Simulation summary

SrOs2P2 (I4/mmm, No. 139) by r2SCAN → V/N 18.7 A^3/atom
Rb7Br9 (P2/m) by r2SCAN+rVV10 → formation energy from the elements -1.73 eV atom⁻¹
TcMnGa2 (Fm-3m, No. 225) by PBE → total magnetic moment per atom 0.76 μB per atom
NaV3Se6 (Cm, No. 8) by r2SCAN (remark: the magnetic order is undecided) → total magnetic moment per atom 0.40 μB per atom